Calculated properties

revPBE gives SrLa2Cu2O6 (I4/mmm) (-3% uniaxial strain along [100], other dimensions held) a density of states within about 0.4 eV of the Fermi level of 0.157 states/eV per atom.

PBE gives PtNiCu2 (C2/m, No. 12) (at 4.5 GPa) (remark: without LO-TO splitting) a highest zone-center phonon of 260 cm-1.